First-principles data

formula, symmetry, system, functional, result, measured
HgS, C2/c, (110) surface, r2SCAN meta-GGA, ionization potential 6.02 eV, HgS (phase not stated): ionisation energy = 5.9 eV (photoelectric threshold)
GdCuO2, P63/mmc, -, r2SCAN meta-GGA, bulk modulus 123 GPa, -